Computed values

With r²SCAN, we obtain for B on Ge's site next to P on Si's site in zinc-blende SiGe in F-43m (an ordered alloy, charge 0, C3v symmetry, local vibrational mode: the 5th highest of 5, in a phonon gap) a share of the mode's kinetic energy (on the defect's P) of 0.38, a share of the mode's kinetic energy (on the defect's B) of 0.11, a share of the mode's kinetic energy (on a Ge 2.45 Å from the defect's P, the highest in share of 3 such) of 0.05, a share of the mode's kinetic energy (on a Ge 2.45 Å from the defect's P, the 2nd highest in share of 3 such) of 0.05, a share of the mode's kinetic energy (on a Ge 2.45 Å from the defect's P, the 3rd highest in share of 3 such) of 0.05 and a share of the mode's kinetic energy (on a Si 2.12 Å from the defect's B, the highest in share of 3 such) of 0.04.
Calculations on the Mg_{Si}-O_{C} associate in 4H-silicon carbide (4H polytype, charge -1, Cs symmetry, local vibrational mode: the only one, in a phonon gap) with r²SCAN yield a share of the mode's kinetic energy (on the defect's O) of 0.62, a share of the mode's kinetic energy (on a Si 1.75 Å from the defect's O, the higher in share of 2 such) of 0.13, a share of the mode's kinetic energy (on a Si 1.75 Å from the defect's O, the lower in share of 2 such) of 0.11 and an angle of the motion from the c axis (for the defect's O) of 90 degrees.
Calculations on the Al_{Ga}-B_{Ga} associate in wurtzite gallium nitride (charge +1, Cs symmetry, local vibrational mode: the 7th highest of 10 found about its light atoms, in a phonon gap) with r²SCAN (remark: further local modes may be missing) yield a share of the mode's kinetic energy (on an N 1.53 Å from the defect's B, the higher in share of 2 such) of 0.20, a share of the mode's kinetic energy (on an N 1.53 Å from the defect's B, the lower in share of 2 such) of 0.20, a share of the mode's kinetic energy (on the defect's B) of 0.18, a share of the mode's kinetic energy (on an N 1.54 Å from the defect's B) of 0.14, a share of the mode's kinetic energy (on an N 1.88 Å from the defect's Al) of 0.06 and a share of the mode's kinetic energy (on the defect's Al) of 0.03.
Calculations on the Ag_{Zn}-Al_{Zn} associate in B4 zinc oxide (charge +1, C1 symmetry, local vibrational mode: the 2nd highest of 8, mainly a stretch of O-Al) with r²SCAN yield a share of the mode's kinetic energy (on an O 1.79 Å from the defect's Al) of 0.45, a share of the mode's kinetic energy (on the defect's Al) of 0.38, a share of the mode's kinetic energy (on an O 1.80 Å from the defect's Al, the higher in share of 2 such) of 0.09, a share of the mode's kinetic energy (on an O 1.80 Å from the defect's Al, the lower in share of 2 such) of 0.03 and an angle of the motion from the c axis (for the defect's Al) of 71 degrees.
Calculations on Cl on S's site next to N on S's site in 2H-MoS2 in P63/mmc (2H polytype, at the measured lattice, charge 0, C3v symmetry, local vibrational mode: the 2nd highest of 3) with r²SCAN yield a share of the mode's kinetic energy (on the defect's N) of 0.86, a share of the mode's kinetic energy (on a nearby Cl) of 0.04, a share of the mode's kinetic energy (on a Mo 1.99 Å from the defect's N, the highest in share of 3 such) of 0.03, a share of the mode's kinetic energy (on a Mo 1.99 Å from the defect's N, the 2nd highest in share of 3 such) of 0.03, a share of the mode's kinetic energy (on a Mo 1.99 Å from the defect's N, the 3rd highest in share of 3 such) of 0.03 and an angle of the motion from the c axis (for the defect's N) of 1 degrees.
Calculations on S on C's site next to interstitial C in C in Fd-3m (charge +2, C1 symmetry, local vibrational mode: the highest of 3 found about its light atoms, mainly a stretch of C-C) with r²SCAN yield a share of the mode's kinetic energy (on the defect's C) of 0.52, a share of the mode's kinetic energy (on a C 1.30 Å from the defect's C) of 0.46 and an angle of the motion from a ⟨100⟩ direction (for the defect's C) of 17 degrees.
With r²SCAN, we obtain for the B_{Ge}-Sb_{Ge} associate in diamond-cubic germanium (at the measured lattice, charge 0, C3v symmetry, local vibrational mode: the 2nd highest of 2, mainly a stretch of Sb-B) a share of the mode's kinetic energy (on the defect's B) of 0.94, a share of the mode's kinetic energy (on a Sb 2.33 Å from the defect's B) of 0.02 and an angle of the motion from a ⟨111⟩ direction (for the defect's B) of 0 degrees.
With r²SCAN, we obtain for the O_{P}-Si_{In} associate in zinc-blende indium phosphide in F-43m, No. 216 (charge 0, Cs symmetry, local vibrational mode: the highest of 8, mainly a stretch of Si-O) a share of the mode's kinetic energy (on the defect's O) of 0.63, a share of the mode's kinetic energy (on the defect's Si) of 0.37 and an angle of the motion from a ⟨111⟩ direction (for the defect's O) of 15 degrees.
With r²SCAN, we obtain for C on O's site next to Si on Hf's site in HfO2 in Pca21 (charge +4, at a 4-fold site of O, C1 symmetry, local vibrational mode: the highest of 5, mainly a stretch of O-C) a share of the mode's kinetic energy (on the defect's C) of 0.65, a share of the mode's kinetic energy (on an O 1.28 Å from the defect's C, the higher in share of 2 such) of 0.30, a share of the mode's kinetic energy (on an O 1.28 Å from the defect's C, the lower in share of 2 such) of 0.03 and a share of the mode's kinetic energy (on the defect's Si) of 0.02.
With r²SCAN, we obtain for the Mg_{Ga}-H_{i} associate in zinc-blende gallium arsenide (charge 0, Cs symmetry, local vibrational mode: the 3rd highest of 5, shared by the defect's Mg and H) (remark: the cell may be too small) a share of the mode's kinetic energy (on the defect's Mg) of 0.52, a share of the mode's kinetic energy (on the defect's H) of 0.34, a share of the mode's kinetic energy (on an As 2.47 Å from the defect's Mg, the higher in share of 2 such) of 0.06, a share of the mode's kinetic energy (on an As 2.47 Å from the defect's Mg, the lower in share of 2 such) of 0.06 and an angle of the motion from a ⟨110⟩ direction (for the defect's Mg) of 0 degrees.
With r²SCAN, we obtain for the H_{i}-H_{i} associate in ordered Hf0.5Zr0.5O2 in Pc, No. 7 (polar orthorhombic phase, Hf and Zr in alternate (001) planes, charge -2, C1 symmetry, local vibrational mode: the 3rd highest of 6) a share of the mode's kinetic energy (on the defect's H with the longer distance to its nearest Zr) of 0.94 and a share of the mode's kinetic energy (on the defect's H with the shorter distance to its nearest Zr) of 0.03.
With r²SCAN, we obtain for the La_{Zr}-Si_{Zr} associate in m-zirconia (charge -1, C1 symmetry, local vibrational mode: the 2nd highest of 3, mainly a stretch of O-Si) a share of the mode's kinetic energy (on an O 1.65 Å from the defect's Si) of 0.46, a share of the mode's kinetic energy (on the defect's Si) of 0.30, a share of the mode's kinetic energy (on an O 1.67 Å from the defect's Si) of 0.13 and a share of the mode's kinetic energy (on an O 1.68 Å from the defect's Si) of 0.03.